Simulation summary

[r²SCAN] amorphous InGaZnO4, Zn atom (neighbours O at 1.92, 1.94 and 1.99 Å; nearest metal Ga at 2.90 Å; 4.47 Å from the defect) with the most spin in its sphere at an O vacancy holding one H (charge 0; as H on metal; the missing O was bonded to 3 In and 1 Ga; nearest metals Ga at 1.7 Å, In at 2.0 Å, In at 2.3 Å, In at 2.5 Å and Ga at 3.4 Å) (remark: a learned potential made the glass; this form is never the stable one in HSE06): s-orbital spin population in the atom's PAW sphere = 0.076 electrons, p-orbital spin population in the atom's PAW sphere = 0.062 electrons, d-projected spin population within the atomic PAW sphere = -0.002 electrons